Computed values

formula, space group, case, theory, remark, result
CrSr3N3, "P63/m, hexagonal", "(0001) facet, 13.1 Å thick layer", PW91, doubtful: it includes the strain energy of another functional's geometry, surface energy σ 0.63 J/m^2
WMoSi4, Cmmm, -, AM05, doubtful, D(E) averaged from about 0.2 eV below to about 0.2 eV above EF 0.086 states/eV per atom